Calculated properties

## Mo$_{2}$V$_{2}$S$_{3}$Te$_{5}$ in P3m1, v$_{\mathrm{S}}^{0}$ (site 2 of 3), 36 atoms per supercell
r²SCAN+rVV10 results
mean radial displacement of the defect's first coordination shell (positive outward): 0.582 angstrom
largest host-atom relaxation distance: 1.966 angstrom